Simulation summary

PtSn$_{3}$S$_{6}$Se$_{2}$ (space group P1, triclinic), I$_{Se}$ defect (next to 1 Pt and 2 Sn), 1 of 4 replaced | LAK (remark: doubtful: it includes the strain energy of another functional's geometry) | substitutional energy 0.72 eV
Al$_{3}$NiPtCo (space group C2/m, monoclinic), Pd$_{Pt}$ defect, 1 of 4 replaced | DFT-r2SCAN (remark: doubtful: it includes the strain energy of another functional's geometry) | substitutional energy 0.18 eV
CaPbS2 (space group R-3m), Cu substituting for Ca, 1 in 7 | MACE-MPA-0 (machine-learned potential) | substitutional energy 4.48 eV
CuPt-ordered In$_{0.5}$Ga$_{0.5}$Sb, Cd$_{In}$ defect, 1 of 7 replaced | PET-OMat-S (machine-learned potential) | substitutional energy 0.35 eV